{"formula": "tetragonal Al3Cu", "sg": "I4/mmm, no. 139", "xc": "PBEsol", "DOS at the Fermi level [states/eV per atom]": 0.345, "avg. Fermi velocity v_F [10⁵ m/s]": 12.69}